Simulation summary

C22H30N4O12Zn3 in P-1 by r²SCAN+rVV10 -> minimum H–C interatomic distance 1.08 Å, minimum C–O interatomic distance 1.23 Å, minimum N–C interatomic distance 1.34 Å, minimum Zn–O interatomic distance 1.94 Å
intermetallic Y4Pd12Cu in Im-3m by DFT (r2SCAN) -> interband imaginary permittivity ε″ at 3 eV 19, interband imaginary permittivity ε″ at 5 eV 8.0
intermetallic La4FeGa in P-1 by DFT (r2SCAN) -> distance between nearest iron atoms 2.48 Å, minimum La–Fe interatomic distance 2.93 Å, minimum La–Ga interatomic distance 3.10 Å
C13H14BrNO4 in C2 by DFT (r2SCAN) -> r²SCAN bandgap excluding SOC 2.78 eV
barium gallium nitride BaGaN in Pmma by r²SCAN+rVV10 -> magnitude of the Ga quadrupole coupling constant 61.6 MHz, highest pure quadrupole resonance frequency of gallium 31.0 MHz, principal component of the electric field gradient at the nitrogen site -4.40 ×10²¹ V/m², quadrupole asymmetry parameter for nitrogen 0.71, magnitude of the N quadrupole coupling constant 2.18 MHz, highest pure quadrupole resonance frequency of nitrogen 2.02 MHz
TlSrSbI6 in P312 by r²SCAN shifted to the HSE06 gap+SOC -> calculated onset energy in excess of the band gap Eg 0.37 eV, absorption threshold for vertical transitions at α = 10 μm⁻¹ 2.66 eV, 589 nm absorption coefficient due to k-conserving transitions 0.00 per μm, theoretical maximum power conversion efficiency of a 0.5 μm thick solar cell from direct absorption 12.4 %
Sr5Ca3Mn7TiO24 in Cm by r²SCAN+U -> valence-band effective DOS at 300 K 9.7e+19 cm⁻³, splitting between the top valence band and the next same-spin band 0.02 eV, energy spacing ΔE between the α- and β-spin valence-band tops 0.05 eV
intermetallic Ti4Mn in I4/m by DFT (r2SCAN) -> ε1 at 633 nm 8.8, ε2 at 633 nm 26
mercury protactinium chloride HgPaCl4 in Imma by hybrid DFT (HSE06) -> calculated minimum vertical gap between the valence and conduction bands 2.23 eV
CoSO4 in Cmcm by r²SCAN+U -> mean Co Bader volume 9.3 Å3, mean S Bader volume 3.5 Å3, mean O Bader volume 13.6 Å3
intermetallic ZrTiPdIn in P4mm by DFT (r2SCAN) -> K0 115 GPa
AgBiVO5 in P-1 by DFT (r2SCAN) -> hole mass 17° off the a-axis 2.5 mₑ, hole effective mass mh* at 8° from [010] 5.8 mₑ
scandium palladium sulfide Sc6Pd2S in P21/c by DFT (r2SCAN) -> number of 3d electrons per scandium atom in filled states 1.8, Sc 3d-band center vs. EF (occupied states) -1.53 eV, number of 4d electrons per palladium atom in filled states 9.2, Pd 4d-band center vs. EF (occupied states) -3.68 eV, number of 3p electrons per sulfur atom in filled states 4.7, S 3p-band center vs. EF (occupied states) -5.38 eV
rubidium indium tungsten oxide RbInW2O8 in P-3m1 by DFT (r2SCAN) -> number of 4p electrons per rubidium atom in filled states 6.0, occupied Rb 4p band center relative to the valence band maximum -7.88 eV, number of 5s electrons per indium atom in filled states 0.4, occupied In 5s band center relative to the valence band maximum -5.56 eV, number of 5p electrons per indium atom in filled states 0.7, occupied In 5p band center relative to the valence band maximum -3.80 eV
lanthanum europium osmium bromide La6EuOsBr12 in P-1 by r²SCAN+rVV10 -> minimum La–Os interatomic distance 2.77 Å, minimum Eu–Br interatomic distance 3.00 Å, minimum La–Br interatomic distance 3.01 Å
sodium thallium cadmium chloride NaTlCdCl4 in P21/m by r²SCAN+rVV10 -> principal component of the electric field gradient at the sodium site -0.62 ×10²¹ V/m², quadrupole asymmetry parameter for sodium 0.14, magnitude of the Na quadrupole coupling constant 1.57 MHz, highest pure quadrupole resonance frequency of sodium 0.786 MHz, principal component of the electric field gradient at the thallium site -7.90 ×10²¹ V/m², quadrupole asymmetry parameter for thallium 0.63